Q: What does r2SCAN+D3(BJ) give for Si2SSe3 (C2/m) (C2/m order with 50% unlike pairs)?
A: The mean electron effective mass is 0.78 electron masses.

Q: What does HSE12 give for Ag1 Bi1 Te1 (C2/c, no. 15)?
A: The mean electron effective mass is 0.21 electron masses.